Computed values

Crystal, System, Theory, Remark, Initial-state chemical shift of the Zn 1s binding energy from its mean in the defect-free film [eV], Initial-state Zn 1s core-level shift (CLS) from the same atom's binding energy in the pristine structure [eV]
amorphous InGaZnO4 of low density (5.24 g/cm³), "Zn atom (bonded to 4 O; 3.21 Å from the defect) at interstitial H (charge -1; as H on metal; nearest metals Ga at 1.6 Å, Zn at 1.8 Å, Ga at 3.0 Å, Zn at 3.2 Å and Ga at 3.3 Å)", r2SCAN, "not checked against measurements; a learned potential made the glass; usually not the lowest form at this charge; without the cell's charged background, about 0.2 eV higher per unit of positive charge; with the core hole its sign may differ", -0.03, 0.10
non-crystalline In–Ga–Zn oxide with [In]:[Ga]:[Zn] = 5:1:6, "Zn atom (bonded to 5 O; to 4 O without the defect; 3.63 Å from the defect) at an O vacancy (charge 0; the missing O was bonded to 1 In and 3 Zn; nearest metals In at 1.5 Å, Zn at 1.5 Å, Zn at 2.4 Å, Zn at 2.9 Å and In at 3.5 Å)", r2SCAN, not checked against measurements; a learned potential made the glass; it may ionize in a larger cell; with the core hole its sign may differ, -0.05, -0.05